DFT results

Formula	Method	Remark	Result
zirconium-cobalt amorphous alloy (64 at.% Zr and 36 at.% Co)	r2SCAN meta-GGA	a learned potential made the glass	density 7.232 g/cm³; mean coordination 12.4; mean bond length 2.974 Å; formation energy -0.0807 eV/atom
a-(Ti₀.₉Si₀.₁)O₂	r2SCAN with HSE06's shift	a learned potential made the glass	computed Tauc gap 4.05 eV; refractive index at 633 nm 2.349
a-Si₂₉.₅B₈.₃O₄₃.₅N₁₈.₇	r2SCAN meta-GGA	a learned potential made the glass	static dielectric constant 4.81
amorphous 66.2SiO₂·27.1Al₂O₃·6.7Y₂O₃	a learned potential	-	density 2.733 g/cm³; number density 73.28 atoms/nm³; mean coordination of the cations 4.36
a-B₂₇.₄Na₆.₉P₆O₅₉.₇	r2SCAN+rVV10	a learned potential made the glass	density 2.215 g/cm³; Young's modulus 42.6 GPa; mean coordination of the cations 3.82; mean bond length 1.687 Å; formation energy -2.49 eV/atom
a-B₁₈.₇Al₁₄.₄Si₁₀.₅O₂₈.₂N₂₈.₂	r2SCAN+rVV10	a learned potential made the glass	density 2.592 g/cm³; Young's modulus 138 GPa; mean coordination of the cations 3.64; mean bond length 1.661 Å; formation energy -1.90 eV/atom
a-Si₂₁.₁K₁₂.₂B₇.₃O₅₉.₃	r2SCAN+rVV10	a learned potential made the glass	density 2.246 g/cm³; Young's modulus 31.8 GPa; mean coordination of the cations 4.68; mean bond length 2.145 Å; formation energy -2.75 eV/atom
amorphous antimony-tellurium-sulfur (44 at.% Sb, 17 at.% Te and 39 at.% S)	r2SCAN with HSE06's shift	a learned potential made the glass; this method failed a lab check: Tauc gap, between like materials	computed Tauc gap 0.933 eV
amorphous tungsten-tantalum-molybdenum-boron (45 at.% W, 9 at.% Ta, 6 at.% Mo and 40 at.% B)	r2SCAN meta-GGA	a learned potential made the glass	density 14.80 g/cm³; mean coordination 11.4; mean bond length 2.591 Å; formation energy -0.0641 eV/atom
iron-niobium-boron amorphous alloy (82 at.% Fe, 5 at.% Nb and 13 at.% B)	r2SCAN meta-GGA	a learned potential made the glass	density 7.544 g/cm³; mean coordination 12.3; mean bond length 2.533 Å; formation energy 0.0752 eV/atom
a-Si₁₉.₂Al₁₂.₅Ca₁₀O₄₀.₈N₁₇.₅	r2SCAN+rVV10	a learned potential made the glass	density 2.883 g/cm³; Young's modulus 120 GPa; mean coordination of the cations 4.62; mean bond length 1.968 Å; formation energy -2.56 eV/atom
a-Si₂₈.₁Zr₉.₄O₃₇.₅N₂₅	r2SCAN meta-GGA	a learned potential made the glass	static dielectric constant 9.86
amorphous gallium-silicon-selenium (25 at.% Ga, 15 at.% Si and 60 at.% Se)	r2SCAN with HSE06's shift	a learned potential made the glass	refractive index at 1550 nm 2.444
a-Si₂₂.₈Mg₁₅.₈O₆₁.₄	r2SCAN+rVV10	a learned potential made the glass	density 2.655 g/cm³; Young's modulus 88.8 GPa; mean coordination of the cations 4.31; mean bond length 1.805 Å; formation energy -2.98 eV/atom
amorphous Si31Te69	r2SCAN with HSE06's shift	a learned potential made the glass; this method failed a lab check: Tauc gap, between like materials	computed Tauc gap 1.17 eV
a-Si₁₅.₄Mg₁₄.₉Al₁₁Ti₂.₆O₃₃.₇N₂₂.₄	a learned potential	-	density 2.901 g/cm³; number density 84.42 atoms/nm³; mean coordination of the cations 4.347